At the RPBE//rev-vdW-DF2 level, the reaction Si2Cl6* → 2 SiCl3* on Si-terminated PtSi(011) (axes b < a < c) precovered with 3.8 PF3 per nm² (1.58 nm² cell) (remark: the layer has a lower arrangement that the search missed; the surface itself rearranges; only an estimate, as no saddle converged; the clean surface's value is doubtful; it binds differently on the clean surface) shows an E_TS(covered) − E_TS(clean), both relative to the gas phase of 2.05 eV.
At the rev-vdW-DF2//r2SCAN+rVV10 level, the reaction 1/2 I2(g) → I(surface) on I-covered InP(110) at a coverage of 2.7 I atoms/nm², starting from the clean surface (1.47 nm² cell) (remark: r2SCAN+rVV10 missed its lab check on metals; a rebuilt layer, which a real surface needn't reach) shows a mean reaction energy between zero coverage and this coverage of -1.32 eV and a coverage-averaged reaction energy, 1.4 nm⁻² → this coverage of -1.55 eV.
At the r2SCAN level, polar orthorhombic (Pca21) ZrO2 (clamped to the polar phase's (101) plane at +2% biaxial strain, in its own lowest orientation) (remark: not checked against measurements) shows a pseudocubic lattice parameter, shortest axis of 5.103 Å, an intermediate pseudo-cubic cell parameter of 5.173 Å and a maximum pseudocubic lattice parameter of 5.299 Å.
At the r2SCAN on HSE06 geometries level, Sc_Hf–C_O in ferroelectric orthorhombic hafnia (charge 0, spin 1/2, on the O site with 3 Hf at a mean 2.10 Å, about C1 symmetry, nucleus: Hf with 6 O at 2.09 to 2.36 Å and 1 C at 2.21 Å, 2.21 Å from the atom with the most spin) (remark: this charge is never the stable one; the electron may be partly the host's own; the isotropic part lacks core polarization) shows an isotropic hyperfine coupling constant of ¹⁷⁷Hf of 40.5 MHz and a ¹⁷⁷Hf dipolar HFC A_dip (A∥ = A_iso + 2A_dip) of 7.78 MHz.
According to HSE06, the oxygen vacancy near the interface between Al2O3 and As-terminated In0.5Ga0.5As(001) (1.8 Å into the amorphous Al2O3 from interface 1, the upper As-terminated (001) face of In0.5Ga0.5As against Al2O3, at a site bonded to 4 Al) (remark: one site in one model; one charge is only metastable; the glass itself may hold the carrier; this method missed its lab check; includes rebonding) has a 1D configuration coordinate offset ΔQ, charge states 0/-2 of 12.3 amu^½ Å.
According to r2SCAN+rVV10, an N atom (in C2H6N; bonded to 2 C, and to 2 W of the surface) of the adsorbed product of the step Hf(NMe2)4 → Hf(NMe2)3* + NMe2* on W(110), with half a layer of O in threefold hollows (2×1) (coverage 0.88 per nm²) (remark: the product may have lower forms) has a minimum bond distance r_min(N–C) of 1.46 Å, a longest N–C bond length of 1.48 Å, a d_min(N_ads–W_surf) of 2.15 Å, a d_max(N–W) to the surface of 2.23 Å and a z − z(top heavy atom of the adsorbate-free surface) of 0.7 Å.
At the r2SCAN+rVV10 level, the reaction Si-O + H2 → Si-H + H-O of one molecule with one Si-O bond in SiO2 (amorphous, low density) (at one 1.62 Å bond picked as typical, with the attacked Si bonded to 4 O, and the leaving O to 2 Si at an angle of 129° to the bond, with the molecule beside it, before it reacts) (remark: the glass is a bond-switching model) shows a Si···O separation of the attacked centre and the leaving atom of 1.62 Å, a distance of the molecule's attacking hydrogen atom from the attacked silicon atom of 4.30 Å, a distance between the attacking H of the molecule and the transferred H of 0.75 Å and a distance between the leaving O and the transferred H of 3.21 Å.
According to rev-vdW-DF2, Si3H8* → SiH3SiH2SiH2* + H* on Br-precovered, Si-terminated tetragonal WSi2(112) (6.4 Br/nm²) (1.24 nm² cell) (remark: this method missed its lab check on clean surfaces' barriers; the surface itself rearranges; the layer has a lower arrangement that the search missed; the layer rearranges into a higher form than its reference, and a lower one may exist; the saddle is mainly another motion than the bond's breaking) has a forward barrier E_a,fwd, referenced to the adsorbed reactant of 1.12 eV.